Computed values

compound, space group, case, method, substitution energy [eV]
Ni14MnMo, "P4/mmm, No. 123", "Co_Ni center (site 1 of 5), 1 in every 28 substituted", DFT-PBEsol, 0.10